When the sublimation 2 ZnCl2(s) → Zn2Cl4(g) (framework structure, space group I-42d, 2 formula units per primitive cell) is calculated with rev-vdW-DF2 (remark: this method missed its lab check on differences between like compounds), the zero-point energy contribution to the sublimation enthalpy is -3.6 kJ mol⁻¹.
When B-doped Ge (Fd-3m, 8.1×10²⁰ cm⁻³, 1.85 at.% substitutional B) (periodically doped with neutral impurities, r2SCAN cell parameters from before doping, excluding SOC, CB edge read at the L point) is calculated with DFT (r2SCAN) (remark: not checked against measurements; the band edge that is followed isn't the host's outermost in this method), the calculated undoped host band gap is 0.448 eV.
We ran ωB97M-V//ωB97X-D3(BJ) on the gas-phase ion-pair dissociation e⁻ + RuH2Cl → RuH2⁺ (rearranged) + Cl⁻ + e⁻ (remark: not checked against measurements; a species has a lower, rearranged form) and found that its thermochemical reaction threshold ΔE(0 K) is 7.13 eV.
When anatase TiO2 ((001) film clamped to the lattice of CaRuO3, space group I41/amd) is calculated with r2SCAN+rVV10 (remark: not checked against measurements), the ⟨Ti–X⟩ bond length is 1.953 angstrom, the minimum bond length around Ti is 1.945 angstrom, the Ti-site ECoN is 6, the maximum Ti displacement from the ideal position is 0.00 angstrom and the maximum O displacement from the ideal position is 0.02 angstrom.
When interstitial Co in bixbyite In2O3 in Ia-3 (in the lowest form on its migration path) is calculated with DFT (PBEsol) (remark: a rival form or path lies close; the supercell may bias an open shell's anisotropy; not checked against measurements), the lowest eigenvalue of the elastic dipole tensor in charge state +2, with the Fermi level at the VBM (positive for lattice expansion) is 5.8 eV, the elastic dipole tensor, middle principal component, q = +2, E_F at VBM, positive if the defect expands the lattice is 7.6 eV and the P_max(q = +2, E_F = E_VBM), largest eigenvalue of the elastic dipole tensor (positive = expansion) is 10.3 eV.
When the gas-phase reaction [LiI]2 → 2 LiI is calculated with a collision-limit estimate on ωB97M-V//PBE0-D3(BJ) (remark: not checked against measurements), the log₁₀ of the upper-bound high-pressure-limit rate coefficient in s⁻¹ at 200 °C is -4.1, the log₁₀ of the upper-bound high-pressure-limit rate coefficient in s⁻¹ at 300 °C is -0.6 and the log₁₀ of the upper-bound high-pressure-limit rate coefficient in s⁻¹ at 400 °C is 1.9.
When barium substituting for carbon in zinc-blende CSi (q = +4, without phonon-carrier scattering) is calculated with HSE06 (partly with r2SCAN force constants) + T-matrix and Boltzmann transport (remark: the same calculation in r2SCAN missed its lab check on dopants that give free carriers; the defect's scattering is probably a little low; from a small supercell, whose images affect the defect strongly), the lattice thermal conductivity (LTC) with 1 × 10^17 defects/cm^3 at T = 300 K is 535 W/m-K, the phonon thermal conductivity at 300 K and a defect density of 1 × 10¹⁸ cm⁻³ is 510 W/m-K, the phonon thermal conductivity at 300 K and a defect density of 1 × 10¹⁹ cm⁻³ is 386 W/m-K and the lattice thermal conductivity (LTC) with 1 × 10^20 defects/cm^3 at T = 300 K is 149 W/m-K.
We ran RPBE on rescaled r2SCAN geometries on an isolated 1.17 nm thick (010) slab of orthorhombic NiSi in Pnma (7 atomic layers thick, top surface covered by an ordered nitrogen overlayer at 3.5 atoms nm⁻²) (remark: this method missed its lab check on elements' work functions) and found that its average work function of the top and bottom surfaces is 4.58 eV.
We ran RPBE//r2SCAN+rVV10 on the reaction MoF6 → MoF5* + F* (dissociative adsorption) on bare monoclinic HfO2(-111) (surface cell area 1.31 nm²) (remark: r2SCAN+rVV10 missed its lab check on barriers; a further reaction gives a lower product; a higher saddle may lie on the way; a lower path may exist; the saddle covers only a later part of the step) and found that its reverse activation energy is -0.09 eV.
When the reaction Ru(C2H5)Cp(CO)* → RuCp(CO)* + C2H5* on Ru(10-11) is calculated with rev-vdW-DF2 (remark: the barrier may be far too high, as the path may not begin at the reactant's lowest pose; the path may not begin at the reactant's pose), the Ru–C distance in the transition state, breaking bond is 2.36 angstrom, the magnitude of the imaginary vibrational wavenumber at the saddle point, slab kept rigid is 260 1/cm, the transition-state net Bader charge of the adsorbate is -0.80 e and the zero-point energy correction to the forward activation energy is -0.09 eV.
When the reaction Ti(N(CH3)2)2Cl2(g) + 3 SiH4(g) → TiSi2(s) + 2 CH3NCH2(g) + SiCl2(g) + 7 H2(g) is calculated with rev-vdW-DF2 (remark: this method missed its lab check, putting depositions too far uphill), the ΔE_rxn (electronic) is 3.89 eV, the Δ_rG at 200 °C, p_i = 1 bar for every gas is -0.14 eV, the Δ_rG at 300 °C, p_i = 1 bar for every gas is -0.86 eV and the Δ_rG at 400 °C, p_i = 1 bar for every gas is -1.60 eV.
We ran transition-state theory on ωB97M-V//r2SCAN+rVV10 on the etch step *Al + *OH + HF(g) → *Al-F + H2O(g) (HF turning OH into H2O) on hydroxylated α-Al2O3(0001), with 5.1 terminal OH and 5.1 bridging OH per nm² (surface unit cell of 1.37 nm²) (remark: not checked against measurements; the products lie above the transition state) and found that its log10 of the rate coefficient in s⁻¹ for crossing the activation barrier from the adsorbed state, 25 °C is 9.0, its log10 of the rate coefficient in s⁻¹ for crossing the activation barrier from the adsorbed state, 250 °C is 10.5 and its log10 of the rate coefficient in s⁻¹ for crossing the activation barrier from the adsorbed state, 600 °C is 11.3.
We ran DFT (r2SCAN) on an O atom (bonded to 2 In and 2 Ga; 3.05 Å from the defect) at an O vacancy (charge 0; the missing O was bonded to 1 In and 2 Ga; nearest metals Ga at 1.6 Å, In at 1.7 Å, Ga at 2.4 Å, Zn at 2.6 Å and In at 3.4 Å) in a-In–Ga–Zn–O with cation ratio In:Ga:Zn = 3:1:1 (remark: not checked against measurements; a learned potential made the glass; with the core hole its sign may differ) and found that its initial-state O 1s core-level shift (CLS) from the mean O binding energy in the defect-free film is 0.33 eV and its initial-state contribution to the O 1s binding energy shift, referenced to the same atom with no defect present is -0.23 eV.
When the W2N (fcc metal with ordered N in half of its octahedral holes)(001) / fcc Rh(111) junction (layers listed bottom to top, 5:15 commensurate supercell, up to 1.5% strain, close-packed directions misaligned by 4° between successive crystals) is calculated with DFT (r2SCAN) (remark: an idealized interface), the interlayer spacing (between the lower W2N and the upper Rh) is 2.31 Å, the min. interfacial d(N-Rh) (bottom W2N to top Rh) is 2.60 angstrom and the min. interfacial d(W-Rh) (bottom W2N to top Rh) is 2.37 angstrom.
When a regular Si-N bond near the interface of Si3N4 on the polar faces of GaN (1.1 Å into the amorphous Si3N4 from interface 2, the N face, (000-1), of GaN against Si3N4, total charge 0, reaction: Si-N + H2 → Si-H + H-N) is calculated with HISS (remark: one path at one site in one model; the bonds that change differ from those named; not checked against measurements), the energy barrier from the initial state to the transition state is 2.35 eV, the reverse activation energy is 2.49 eV and the energy difference between final and initial states, E_f − E_i is -0.14 eV.
When the gas-phase dissociation FeH2⁺ (rearranged) → FeH + H⁺ is calculated with ωB97M-V//ωB97X-D3(BJ) (remark: not checked against measurements; unsure, as CCSD(T) disagrees), the dissociation energy at 0 K is 8.56 eV.
We ran ωB97M-V//ωB97X-D3(BJ) on the gas-phase dissociative electron attachment e⁻ + AsMe2Ph → AsMe2 + Ph⁻ (remark: not checked against measurements) and found that its thermochemical reaction threshold ΔE(0 K) is 2.10 eV.
When F-43m 3C-SiC with B impurities filling 3.7% of the Si sites (N_B = 1.8×10²¹ cm⁻³) (periodic doping, neutral charge state, lattice vectors held at pristine r2SCAN values, -43m symmetry at the dopant) is calculated with DFT (r2SCAN) (remark: not checked against measurements), the average B nearest-neighbor distance is 1.776 angstrom, the off-site displacement of the boron atom is 0.00 angstrom and the average nearest-neighbor distance of the replaced atom in the undoped crystal is 1.887 angstrom.
We ran DFT (r2SCAN) on an extra K atom in amorphous Si2N2O (charge +1, mean over cells) (remark: a learned potential made the glass; the guest binds to a flaw of the glass in some cells) and found that its Bader net charge q_B of K at the initial site of the migration path is 0.87 e, its total magnetic moment in the initial state of migration is 0 μ_B, its distance from K to its nearest atom at the start of migration is 2.63 angstrom and its E_strain of the glass (initial state of migration) is 0.15 eV.
We ran r2SCAN+rVV10 on rescaled rev-vdW-DF2 geometries on Ga in place of one Mo atom 4.0 Å below the stepped Mo(321) surface (remark: the same calculation in rev-vdW-DF2 missed its lab check on pure metals) and found that its substitution energy of Ga for Mo (Ga referenced to gas-phase GaH3 minus 3/2 H2, Mo to solid Mo) is -1.67 eV.
When vanadium substituting for tantalum in cubic CTa is calculated with RPBE (remark: not checked against measurements), the trace of the relaxation volume tensor is -3.3 Å3, the local magnetic moment on the solute atom is 0.4 μ_B, the total magnetization change on defect formation is 0.4 μ_B, the biaxial strain coefficient of the formation energy, (001) plane, tensile strain positive is 106 meV/% and the dE_f/dε (uniaxial stress ∥ [100], tensile ε > 0) is 45 meV/%.
When an O atom (bonded to 2 In and 1 Ga; 3.09 Å from the defect) at interstitial H (charge -1; as H on metal; nearest metals Ga at 1.7 Å, In at 2.0 Å, Ga at 3.1 Å, Ga at 3.2 Å and Ga at 3.2 Å) in amorphous In-Ga oxide (In:Ga = 1:5) is calculated with DFT (r2SCAN) (remark: such values missed their lab check; a learned potential made the glass; usually not the lowest form at this charge; includes a lasting rearrangement of the glass), the ¹⁷O quadrupolar coupling constant C_Q is 5.38 MHz and the asymmetry η_Q of the quadrupole coupling tensor is 0.21.
When the aqueous-phase oxidation of GeH(SiH3)(OH)-SiH3 (a cluster representing SiGe) at the Ge-Si bond by the HO2⁻ ion (3 additional explicit water molecules, 1 M etchant, stepwise oxidation) is calculated with ωB97M-V/SMD//B3LYP-D4 (remark: this method missed its lab check; the vibrations don't confirm a saddle), the ΔE‡_el (separated reactants → TS1, Si-O bond formation) is -35.4 kJ mol⁻¹.
When the reaction Sn* + 4 F* + 3 HCl(g) → Sn vacancy + SnFCl3(g) + 3 HF(g) at a top Sn atom (originally bonded to 6 F) on (001) SnF4 (surface unit cell of 1.65 nm²) is calculated with RPBE//r2SCAN+rVV10 (remark: r2SCAN+rVV10 missed its lab check on which materials etch), the overall reaction energy per atom removed is 0.40 eV.
We ran CCSD(T)//ωB97X-D3(BJ) on the gas-phase dissociative electron attachment e⁻ + TaO(OMe)2 → Ta(OMe)2⁻ + O (remark: not checked against measurements; a ground state's spin is unsure) and found that its thermochemical reaction threshold ΔE(0 K) is 7.33 eV.
When Fe on Ga's site next to a vacancy of N in wurtzite GaN in P63mc (charge +1, spin 5/2, about Cs symmetry, nucleus: Ga with 4 N at 1.94 to 1.96 Å, 3.19 Å from the atom with the most spin, mean of 2 alike) is calculated with hybrid DFT (HSE06) (remark: the isotropic part lacks core polarization), the A_iso(⁶⁹Ga) is 7.63 MHz and the anisotropic part (A∥ − a_iso)/2 of the ⁶⁹Ga hyperfine interaction is 1.22 MHz.
When the reaction Si-O + HCl → Si-Cl + H-O of one molecule with one Si-O bond in organosilicate glass (SiCOH) with two methyl groups to three Si (modelled as Si27C18O45H54) (at one 1.64 Å bond picked for a low product, with the attacked Si bonded to 3 O and 1 C, and the leaving O to 2 Si at an angle of 140° to the bond, with the molecule beside it, before it reacts) is calculated with r2SCAN+rVV10 (remark: the glass is a bond-switching model), the Bader charge on the attacked Si atom is 3.16 e, the Bader charge on the leaving O atom is -1.65 e, the Bader charge on the Cl atom of the molecule is -0.35 e and the transferred-H Bader charge is 0.34 e.
We ran PBEsol (partly with r2SCAN force constants) + T-matrix and Boltzmann transport on germanium substituting for tin in rutile O2Sn (defect charge q = 0, orientation-averaged) (remark: the same calculation in r2SCAN missed its lab check) and found that its lattice thermal conductivity (LTC) with 1 × 10^17 defects/cm^3 at T = 300 K is 38.4 W/m-K, its phonon thermal conductivity at 300 K and a defect density of 1 × 10¹⁸ cm⁻³ is 38.3 W/m-K, its phonon thermal conductivity at 300 K and a defect density of 1 × 10¹⁹ cm⁻³ is 37.9 W/m-K, its lattice thermal conductivity (LTC) with 1 × 10^20 defects/cm^3 at T = 300 K is 34.8 W/m-K and its κ_L at 300 K with 1 × 10²¹ defects/cm³ is 23.1 W/m-K.
We ran scalar-relativistic LDA on the P + In system (two neutral atoms in free space) (lowest state found, classical two-body scattering using the repulsive portion of V(R), COM collision energy) (remark: not checked against measurements) and found that its diffusion cross section at 100 eV is 3.82 Å², its diffusion cross section at 300 eV is 2.35 Å², its diffusion cross section at 1000 eV is 1.24 Å² and its diffusion cross section at 3000 eV is 0.598 Å².
We ran LAK + Boltzmann transport with a constant mean free path on hexagonal AlCuY in P-62m (after r2SCAN structural relaxation) (remark: the same calculation in r2SCAN missed its lab check) and found that its apparent carrier concentration from the magnitude of the mean Hall coefficient at 295 K is 4.53 ×10²² cm⁻³ and its Hall mobility at 295 K normalized to a 1 nm mean free path is 0.934 cm² V⁻¹ s⁻¹.
When an O atom (bonded to 3 In and 1 Ga; to 3 In without the defect; 3.94 Å from the defect) at interstitial H (charge -1; as a hydroxyl; nearest metals Zn at 2.5 Å, In at 2.7 Å, In at 2.9 Å, Zn at 3.0 Å and In at 3.4 Å) in InGaZnO4 (amorphous, low density, 5.24 g/cm³) is calculated with HSE06 on r2SCAN geometries (remark: such values missed their lab check; a learned potential made the glass; the structure isn't a minimum in HSE06; it may ionize in a larger cell; metals trap two of the electrons, and in HSE06 such forms are almost never as stable as charge +1), the ¹⁷O quadrupolar coupling constant C_Q is 2.04 MHz.
When tin substituting for aluminum in monoclinic Al7GaN8 in Cm (ordered compound, not a random alloy, Wyckoff site 4b, 4 × N at d_avg = 1.89 Å) is calculated with hybrid DFT (HSE06) (remark: the host's gap may be too narrow; this method missed its lab check), the (+/-) CTL above the VBM is 4.42 eV and the (+/-) CTL below the CBM is 0.80 eV.